Calculated properties

Calculations on thermal ALD of Pt on Pt(111) from Pt(CH3)2(cod), then O3, then H2 (doses: 10 Pa for 2 s then 100 Pa for 10 s then 100 Pa for 10 s, with 5 s purges, cod: 1,5-cyclooctadiene) with a mean-field microkinetic model on optB88-vdW//rev-vdW-DF2 (worse than guessing on published processes) (remark: this model missed its lab check; the precursor already loosens a ligand as it lands; the model has no sink for the precursor's carbon, so any that stays limits growth; self-limited growth) yield a net growth per cycle (GPC) of Pt at 200 °C of 1.1 atoms/nm², a net growth per cycle (GPC) of Pt at 300 °C of 3.0 atoms/nm² and a net growth per cycle (GPC) of Pt at 400 °C of 2.7 atoms/nm².